1. Be₂CoAs in P4/nmm, #129: r2SCAN ρ 4.68 g cm⁻³, E_hull (compound itself excluded from the hull) 253 meV per atom, atomisation energy per atom 3.79 eV per atom, density of states at the Fermi level 0.42 per eV per atom
2. BaCa2Si in I4/mcm: a learned potential, which relaxed it where DFT didn't relaxed volume (MLIP only) 33.85 Å³/atom, formation energy after relaxation with a machine-learned potential only -0.184 eV per atom, energy above hull after MLIP-only relaxation 180 meV per atom
3. Be₂Cu₂Co in I4/mmm, #139: r²SCAN+rVV10 net spin moment 0.0 Bohr magnetons per atom
4. Ir₂SnSe₂S in Pm, #6: r²SCAN+rVV10 ρ 10.09 g cm⁻³, E_hull (compound itself excluded from the hull) 30 meV per atom, atomisation energy per atom 4.94 eV per atom, density of states at the Fermi level 0.26 per eV per atom
5. Pb₂CsS₂F in Cm, #8: r2SCAN net spin moment 0.0 Bohr magnetons per atom
6. Li6SiO4Cl2 in F-43m: r²SCAN+rVV10 formation energy from the elements -2.4 eV per atom
7. NiTl₂SiS₄ in I4/mcm, #140: HSE06 calculated smallest valence-to-conduction band separation at the same k-point 1.18 eV
8. Cd₇Mg₂Ca₂ in Ibam, #72: PBEsol formation energy from the elements -0.2 eV per atom